Calculated properties

Within r2SCAN+SOC, a (001) slab of orthorhombic SrCa₂Ir [Cmcm] (18.4 Å film) (remark: doubtful: it includes the strain energy of another functional's geometry) is found to have a surface energy γ of 0.5 J/m².